First-principles data

r2SCAN gives CsAuH4 (C2/c) a ⟨q_Bader⟩(Cs) of 0.85 e, a ⟨q_Bader⟩(Au) of 0.08 e and a ⟨q_Bader⟩(H) of -0.23 e.
r2SCAN gives ScRh2Ge2 (I4/mmm) a ⟨q_Bader⟩(Sc) of 1.65 e, a ⟨q_Bader⟩(Rh) of -0.69 e and a ⟨q_Bader⟩(Ge) of -0.13 e.
r2SCAN gives Pt2BaO4 (I41/a, no. 88) a ⟨q_Bader⟩(Ba) of 1.64 e, a ⟨q_Bader⟩(Pt) of 1.17 e and a ⟨q_Bader⟩(O) of -0.99 e.
r2SCAN predicts that LaNi2Si (R-3m) has a ⟨q_Bader⟩(La) of 1.43 e, a ⟨q_Bader⟩(Ni) of -0.64 e and a ⟨q_Bader⟩(Si) of -0.15 e.
r2SCAN gives Ga5MgCa6 (Cmmm, no. 65) a ⟨q_Bader⟩(Ca) of 1.29 e, a ⟨q_Bader⟩(Mg) of 0.13 e and a ⟨q_Bader⟩(Ga) of -1.57 e.
r2SCAN predicts that CaZn2Al (Cmcm) has a ⟨q_Bader⟩(Ca) of 1.34 e, a ⟨q_Bader⟩(Zn) of -0.72 e and a ⟨q_Bader⟩(Al) of 0.10 e.
r2SCAN predicts that Ca2Si8PoO20 (I422, no. 97) has a ⟨q_Bader⟩(Ca) of 1.64 e, a ⟨q_Bader⟩(Si) of 3.35 e, a ⟨q_Bader⟩(Po) of 2.74 e and a ⟨q_Bader⟩(O) of -1.64 e.
r2SCAN predicts that Ga9Ag2Ba3 (Immm, no. 71) has a ⟨q_Bader⟩(Ba) of 1.17 e, a ⟨q_Bader⟩(Ag) of -0.34 e and a ⟨q_Bader⟩(Ga) of -0.31 e.